## Re-Mn compound ReMn2 (P63/mmc)
r²SCAN results
energy of formation: 0.0 eV per atom

## iron oxide (Fe4O5) (Cmcm)
r2SCAN+U results
energy of formation: -1.5 eV per atom